Simulation summary

We ran HSE06 ΔSCF on a Si atom (bonded to 1 H at 1.71 Å and 3 C at 1.83 to 1.85 Å; bonded to the added H; 0.9 Å into the 4H-SiC from the interface at the Si face (0001) of 4H-SiC) at an O vacancy with added H (charge +1; 0.8 Å into the amorphous SiO2 from the interface at the Si face (0001) of 4H-SiC) in a stack of nitrided SiO2 on the polar faces of 4H-SiC (remark: atoms' shifts narrowly missed their lab check; one small model of the interface; a lower structure may be missing; the frozen core made Si's shifts 12% too large in test molecules) and found that its Si 2p binding energy shift with respect to the same atom without the defect is 0.89 eV.

We ran a mean-field microkinetic model on RPBE//rev-vdW-DF2 (worse than guessing on published processes) on thermal ALD growth of RuSi by alternating exposure of Ru/Si-terminated CsCl-type RuSi(110) to Ru3(CO)12 and then SiH3CH3 (doses: 10 Pa for 2 s then 100 Pa for 10 s, with 5 s purges) (remark: this model missed its lab check; growth from the precursor alone may be false; the model has no sink for the precursor's carbon, so any that stays limits growth; saturation is unsure, as dense layers rebuild the surface; unlimited, CVD-like growth from an endless supply of gas, off the film's composition, with solid C favoured) and found that its net Si deposition per ALD cycle at 200 °C is 0.029 atoms/nm².

We ran LAK on r²SCAN geometries on an O atom (bonded to 2 In and 1 Zn; 2.95 Å from the defect) at an O vacancy with one H 2.3 Å away (charge +1; as H on metal; the missing O was bonded to 1 In, 1 Ga and 2 Zn; the metals nearest to the vacant site are Ga at 2.0 Å, Zn at 2.2 Å, Zn at 2.4 Å, In at 3.0 Å and Ga at 3.1 Å) in amorphous InGaZnO4 (remark: such values missed their lab check; a learned potential made the glass) and found that its oxygen-17 quadrupolar coupling C_Q is 4.77 MHz.

When the transition state for B diffusion into Mo(111) (1.9 B atoms/nm², between its most stable site on the surface and that up to 2.15 Å deep) is calculated with rev-vdW-DF2 (remark: a whole plane shifted sideways, so it may depend on the slab's size), the frozen-host vibration frequency of the boron atom for the softer of its two modes transverse to the path is 640 cm-1 and the frequency ν of the stiffer of the two B vibrations perpendicular to the diffusion path, host held fixed is 748 cm-1.

We ran r2SCAN meta-GGA on an isolated 1.11 nm thick (001) slab of orthorhombic NiSi [Pnma, no. 62] (16 atomic layers, both faces Si-terminated and cut 0.59 Å above the next Ni layer, with 5.9 H atoms/nm² adsorbed in an ordered layer on the top face, 300 K, current along [010]) (remark: not checked against measurements) and found that its ballistic conductance per width G/W at -0.2 eV relative to the Fermi level is 7.63 G₀/nm, its ballistic conductance per width G/W at -0.1 eV relative to the Fermi level is 7.65 G₀/nm, its ballistic conductance per width G/W at +0.1 eV relative to the Fermi level is 7.47 G₀/nm and its ballistic conductance per width G/W at +0.2 eV relative to the Fermi level is 6.78 G₀/nm.

We ran rev-vdW-DF2 on Al(Me-amd)I2/NiAl(100) (Al-terminated) (Me-amd: N,N'-dimethylacetamidinate) (remark: a bond is so stretched that an adsorbate may be little more than its pieces) and found that its Al–C bond length in the adsorbate is 2.52 Å and its internal C-C bond length of the adsorbate is 1.52 Å.

We ran HSE06 on r²SCAN geometries on an O atom (bonded to 1 Ga and 2 Zn; 1.93 Å from the defect) at an O vacancy (charge +2; the missing O was bonded to 1 In and 3 Zn; nearest metals Zn at 1.9 Å, Zn at 2.4 Å, Zn at 2.4 Å, In at 2.6 Å and Zn at 3.1 Å) in amorphous phase of In-Ga-Zn-O with 2:1:2 cation stoichiometry (remark: such values missed their lab check; a learned potential made the glass) and found that its oxygen-17 quadrupolar coupling C_Q is 4.38 MHz.

When a C atom (bonded to 2 H, N and C) of intact adsorbed (3-dimethylaminopropyl)dimethylindium on bare Cu(111) slab (coverage 1.14 per nm²) is calculated with RPBE ΔSCF on r²SCAN+rVV10 geometries (remark: not checked against measurements; partly dissociated, with a bond stretched by over 18%; at best metastable, as a reacted form is lower), the core-level C 1s binding-energy shift (relative to C bonded to 2 H, N and C in gaseous InMe2(dmp), after adding the adsorbate-free surface's work function) is -1.39 eV.

We ran transition-state theory on rev-vdW-DF2//r²SCAN+rVV10 on the reaction Me* + H* → CH4 (ligand's removal by adsorbed hydrogen; following CH4 → Me* + H*) on clean tantalum (110) surface (1.23 nm² cell) (remark: not checked against measurements) and found that its log k (base 10, s⁻¹), 100 °C is -12.0, its log k (base 10, s⁻¹), 200 °C is -6.4, its log k (base 10, s⁻¹), 300 °C is -2.8 and its log k (base 10, s⁻¹), 400 °C is -0.2.

We ran HISS on a chlorine atom occupying an arsenic lattice site in cubic GaAs (net spin 0 μB at charge +2 and 1 μB at charge +1) (remark: one charge is never the lowest (negative U); such values missed their lab check) and found that its 0 K emission peak width (FWHM) for capture of a VBM hole by the +1 charge state is 0.23 eV.

When a free-standing (110) film of 8 cation layers cut from tetragonal (P42/nmc) HfO2 (indexed on a 3.6 × 3.6 × 5.2 Å cell, in-plane lattice relaxed, with areas as cut, bare) is calculated with one-shot HSE06 on r²SCAN+rVV10 orbitals and geometries (remark: this method missed its lab check; the k-mesh can miss a band edge), the IE from the bulk valence band edge (higher-E_vac face) is 9.12 eV and the IP (bulk VBM, lower-vacuum-level side) is 9.04 eV.

When an As vacancy with added F near the interface of Al2O3 on GaAs(001) terminated by Ga (1.7 Å into the GaAs from interface 1, the upper cation-terminated (001) face of GaAs against Al2O3) is calculated with HSE06 hybrid DFT (remark: one site in one model; the defect moves or rebonds away from this site; includes a wider rearrangement of the stack; a lower state of another sort isn't counted; its depth differs with its charge; not checked against measurements), the BE w.r.t. free F atom (positive = bound, midgap EF in GaAs) is 4.98 eV.

We ran DD-r²SCAN on a gallium-site vacancy complexed with a fluorine atom occupying an oxygen lattice site in beta-Ga2O3 (on the Ga site with 4 O neighbours at a mean 1.84 Å and the O site with 3 Ga neighbours at a mean 1.91 Å, net spin 2 μB at charge 0 and 1 μB at charge -1) (remark: the host also self-traps holes; such values missed their lab check) and found that its Eem for hole capture at q = -1 (vertical, if radiative) is 0.67 eV and its Franck-Condon photoionization energy for hole release from charge 0 is 3.55 eV.

When Cd on Si's site in 4H-SiC [P63mc] (4H polytype, charge -2, on the Si site with 4 C at 1.88 to 1.89 Å) is calculated with r2SCAN meta-GGA, the ⟨q_Bader⟩ over 4 C atoms at 2.2 Å from the defect centre is -2.56 e and the ⟨q_Bader⟩ over 12 Si atoms at 3.1 Å from the defect centre is 2.74 e.

When a periodically ordered alloy containing 1 Si_P per 8 P lattice sites in InP [F-43m, no. 216] (neutral In8P7Si cell of symmetry F-43m, in shear on (111) along [11-2], other stresses relaxed) is calculated with r2SCAN meta-GGA, the ε⊥ (normal to the slip plane) at shear strain γ = 42% is -2.8 %.

We ran r²SCAN+rVV10 on the reaction Ge-Ge + HF → Ge-F + H-Ge of one molecule with one Ge-Ge bond in amorphous GeSe (at one 2.59 Å bond picked for a low transition state, with the attacked Ge bonded to 2 Se and 1 Ge, and the leaving Ge to 3 Se and 1 Ge at angles of 107°, 116° and 122° to the bond, before the molecule comes) (remark: a learned potential made the glass) and found that its net charge on the attacked Ge by Bader partitioning is 0.52 e and its partial charge (Bader) on the leaving Ge is 0.66 e.